Compound & Space group & System & Functional & Remark & Result \\
\hline
MnGa$_{2}$AsO$_{8}$ & Cmmm & - & HSE06 & - & computed band gap 0.10 eV \\
AgGa$_{3}$As$_{2}$Se$_{2}$ & P-4m2 & Mn substitutional on Ga ($\mathrm{Mn_{Ga}}$), Wyckoff position 2f (0.5, 0.5, 0.26) & r²SCAN with HSE06 band edges & - & acceptor level (1-/0) above E$_{v}$ 0.29 eV; acceptor level (1-/0) below E$_{c}$ 0.65 eV \\
Hf$_{2}$FeP$_{2}$ & P6$_{3}$/mmc & - & r²SCAN + SOC & - & anisotropy constant K 0.82 MJ/m³; E$_{MAE}$ 0.40 meV per magnetic atom \\
α-quartz SiO$_{2}$ & P3$_{2}$21 & Al substitutional on Si paired with a C substitutional on O ($\mathrm{Al_{Si}}$–$\mathrm{C_{O}}$) & r2SCAN & Al_Si–C_O(+3) may not be converged & binding energy E$_{b}$ (isolated defects minus complex) for $\mathrm{Al_{Si}}$ (q = +1) + $\mathrm{C_{O}}$ (q = +2) → ($\mathrm{Al_{Si}}$-$\mathrm{C_{O}}$) (q = +3) 4.64 eV \\